Computed values

a-InGaZnO<sub>4</sub> surface at a coverage of 6.9 OH/nm², band of the umbrella of CH3 bonded to Al (2 modes per cell) at the reacting site before the step O-H* + O-AlMe2* → (O)2AlMe* + CH4 (earlier: AlMe3 monomer binds at O-H and loses Me as CH4), cell area 1.2 nm² / rev-vdW-DF2 (remark: not checked against measurements; one small patch, and a learned potential made the glass) / I<sub>IR</sub> per cell (E ⊥ surface): 6.3 km/mol
(0001) face of beta-Si<sub>3</sub>N<sub>4</sub> carrying 6.0 NH<sub>2</sub> sites and 6.0 NH sites per nm², band of the bend of NH bonded to two Si (mixed with the antisymmetric Si-N stretch of NH bonded to two Si; the 2nd highest in wavenumber of 3 such; one mode per cell) at the reacting site after the step N-HfCl3* + NH3 → N-HfCl2(NH2)* + HCl (earlier: HfCl4 binds at N-H and loses Cl as HCl), cell area 1.5 nm² / r2SCAN+rVV10 (remark: not checked against measurements; the product may have lower forms) / I<sub>IR</sub> per cell (E ⊥ surface): 3.2 km/mol